We ran PET-OMat-S (machine-learned potential) on ordered Zr0.5Ti0.5Ni2 (space group Cmmm) and found that its excess enthalpy over a mechanical mixture of I4/mmm TiNi2 and I4/mmm ZrNi2 is 21.44 meV/atom.